According to PW91, rutile-type osmium dioxide has a density of states within about 0.2 eV of the Fermi level of 0.509 states/eV per atom.